N12-SX run on calcium titanium oxide (CaTiO3) [P4/mbm, #127] finished: calculated smallest direct gap = 3.732 eV, median energy of the optical transitions = 7.850 eV; vs experiment: CaTiO3 (orthorhombic perovskite, Pnma): smallest direct gap 3.5 eV (Gamma-Gamma, approximate)